At the DFT (LDA) level, Mg₃GeO₄ (Cm) (remark: doubtful) shows a hole mass (harmonic mean over directions) of 1.949 m_e.
According to DFT-PBE, SnGe₃Si₂N₈ (Pm) (+1.5% strain along [100], no Poisson relaxation) has a hole mass (harmonic mean over directions) of 1.810 m_e, an energy relative to the unstrained cell of 1.669 meV/atom and a uniaxial stress, positive in tension of 3.136 GPa.
At the GFN1-xTB (tight binding) level, W₃MoS₈ (Imm2) (applied [100]–[010] shear of +2.25%) shows a hole mass (harmonic mean over directions) of 1.014 m_e.
According to DFT-r2SCAN, SnSiO4 (I41/amd) has a hole mass (harmonic mean over directions) of 2.514 m_e.
According to DFT-r2SCAN, Sc₂Ti₂O₇ (C2/m) (+1.5% biaxial strain parallel to (010), zero out-of-plane strain) (remark: doubtful) has a hole mass (harmonic mean over directions) of 1.620 m_e.
At the DFT-PBEsol level, Ge₂STe (Cm) (remark: doubtful) shows a hole mass (harmonic mean over directions) of 0.083 m_e.
According to DFT-r2SCAN, 2H-SiC (P63mc) (+0.75% biaxial strain in the (0001) plane) has a hole mass (harmonic mean over directions) of 0.582 m_e, an energy relative to the unstrained cell of 2.254 meV/atom and a mean in-plane stress, positive in tension of 4.589 GPa. In the lab, unstrained SiC (phase not stated) shows a hole mass of 1 m_e.
According to DFT-PBE, rhombohedral AlLaO₃ (R3̄c) (with the lattice vectors of AlInO₃) has a hole mass (harmonic mean over directions) of 0.876 m_e.
At the PBE+D3(BJ) level, Bi₂Se₃ (Pnma) ((100) in-plane biaxial strain of -2%) shows a hole mass (harmonic mean over directions) of 0.300 m_e, an energy relative to the unstrained cell of 5.732 meV/atom and a mean in-plane stress, positive in tension of -1.694 GPa. As measured, unstrained Bi2Se3 (R-3m) has a hole mass of 0.125 m_e.
According to DFT (LDA), Mo₄S₅Se₃ (P3m1) ((0001) in-plane biaxial strain of -1%) has a hole mass (harmonic mean over directions) of 1.075 m_e.
According to DFT-r2SCAN, La4Y2O9 (C2/m) (at 15 GPa) (remark: doubtful) has a hole mass (harmonic mean over directions) of 1.512 m_e.
At the PBE+D3(BJ) level, Mo4S7Se (P3m1) (at 2 GPa) shows a hole mass (harmonic mean over directions) of 0.822 m_e.
According to DFT-r2SCAN, RbLiSe (F4̄3m) (remark: doubtful) has a hole mass (harmonic mean over directions) of 2.564 m_e.
According to DFT-PBE, CaIn₂Se₄ (I4̄) has a hole mass (harmonic mean over directions) of 1.352 m_e.
At the DFT-PBE level, CdZnTe₂ (R3m) ((0001) in-plane biaxial strain of -2.4%) shows a hole mass (harmonic mean over directions) of 0.164 m_e, an energy relative to the unstrained cell of 9.492 meV/atom and a mean in-plane stress, positive in tension of -1.885 GPa.
According to LAK, SnGe₃Se₄ (Pm) has a hole mass (harmonic mean over directions) of 0.341 m_e.
According to DFT-PBE, SnCSi2O8 (C2) (-1.5% biaxial strain in the (010) plane) (remark: doubtful) has a hole mass (harmonic mean over directions) of 3.436 m_e.
At the DFT-PBEsol level, HfTi₂O₆ (P3̄m1) shows a hole mass (harmonic mean over directions) of 0.642 m_e.
At the DFT-PBEsol level, CdMgSSe (P3m1) (at 4 GPa) shows a hole mass (harmonic mean over directions) of 0.371 m_e.
According to PBE+D3(BJ), orthorhombic Sb₂Se₃ (Pnma) ((100) in-plane biaxial strain of +3%) has a hole mass (harmonic mean over directions) of 0.510 m_e, an energy relative to the unstrained cell of 11.01 meV/atom and a mean in-plane stress, positive in tension of 2.125 GPa.
According to r2SCAN+D3(BJ), P4S5 (P21/m) (+5.4% shear strain between [100] and [010]) (remark: doubtful) has a hole mass (harmonic mean over directions) of 1.417 m_e.
At the DFT-r2SCAN level, Mg2GeSiO6 (Cc) shows a hole mass (harmonic mean over directions) of 2.323 m_e.
According to DFT-r2SCAN, Sr2AlTaO6 (P4/mmm) (on the lattice of Sr2ScTaO6) (remark: doubtful) has a hole mass (harmonic mean over directions) of 1.418 m_e.
According to WC, ScIn₂N₃ (P3m1) (remark: doubtful) has a hole mass (harmonic mean over directions) of 0.714 m_e.
At the DFT-PBEsol level, SiO₂ (C2) (uniaxial strain ε = -3% along [010]) (remark: doubtful) shows a hole mass (harmonic mean over directions) of 4.534 m_e.
At the DFT-PBE level, GeSi₂O₆ (C2) ((001) in-plane biaxial strain of +1.6%) (remark: doubtful) shows a hole mass (harmonic mean over directions) of 3.594 m_e.
According to GFN1-xTB (tight binding), TiO2 (P3221) (+2.4% biaxial strain in the (0001) plane, other dimensions held) (remark: doubtful) has a hole mass (harmonic mean over directions) of 2.692 m_e. Experimentally, unstrained TiO2 (anatase, I41/amd) has a hole mass of 0.8 m_e.
According to DFT-PBE, Mg4SSeTe2 (Pm) (remark: doubtful) has a hole mass (harmonic mean over directions) of 0.442 m_e.
At the DFT-PBE level, Na₂CaZrO₄ (P1) (remark: doubtful) shows a hole mass (harmonic mean over directions) of 8.486 m_e.
According to PBEsol+D3, RbLaSn₂O₆ (P4/mmm) (remark: doubtful) has a hole mass (harmonic mean over directions) of 1.974 m_e.
According to DFT-r2SCAN, HfGeSi₂O₈ (P2) (remark: doubtful) has a hole mass (harmonic mean over directions) of 2.126 m_e.
At the DFT-r2SCAN level, ZnSiO₃ (Ibam) shows a hole mass (harmonic mean over directions) of 1.631 m_e.